AlBPSb (space group P3m1), (0001) biaxial strain, ε = +1% by r²SCAN => strain component in the direction normal to (0001) -0.273 %
Zn₇S₆Se (space group R3m) by GGA-PBEsol (remark: without LO-TO splitting) => highest phonon wavenumber at q = 0 (without LO–TO splitting) 337 cm^-1
hexagonal close-packed Ti, +1% [112̄0] uniaxial strain by r²SCAN => lowest zone-center optical phonon frequency (negative if imaginary) 146.7 cm^-1
Pd₅AgS (space group P4/mmm) by HSE => arithmetic mean of the Voigt and Reuss shear moduli 31.98 GPa, Young's modulus E in the Hill approximation 89.52 GPa, C11 196.4 GPa, C12 157.9 GPa, C13 103.4 GPa, C33 221.0 GPa
PdCu₂Ga (space group P4/mmm) by GGA-PBEsol (remark: doubtful: differences from other cells or methods may come from unequal k-meshes, smearings or other settings; without LO-TO splitting) => highest phonon wavenumber at q = 0 (without LO–TO splitting) 236 cm^-1
RbBeP (space group P6̄m2), cell parameters taken from RbBeAs by GGA-PBEsol => calculated bandgap 1.03 eV
Ba₂TaO₄ (space group I4/mmm) by r²SCAN => formation enthalpy -3.05 eV per atom
CaPbCl₄ (space group P4/mmm) by optB88-vdW => C13 22.41 GPa, C33 80.47 GPa, C44 4.65 GPa, ν (Hill average) 0.375, polycrystalline longitudinal elastic wave velocity v_l 3.743 km s⁻¹, v_t (polycrystal) 1.674 km s⁻¹
SrAu2Al3 (space group P6/mmm) by r²SCAN => DOS within ~0.2 eV of E_F 0.323 states/eV per atom
LaCO3F (space group P-62m), +1.2% shear strain between [0001] and [11-20] by PET-MAD-S 1.6 (machine-learned potential) => strain energy E_s 0.168 meV atom⁻¹, τ 0.405 GPa
HgMg4S2Te3 (space group R3m) by r2SCAN+rVV10 => hole eff. mass (directional harmonic avg.) 0.278 m0
SrLuAgSe3 (space group Cmcm) by HSE => electron band mass 0.56 m0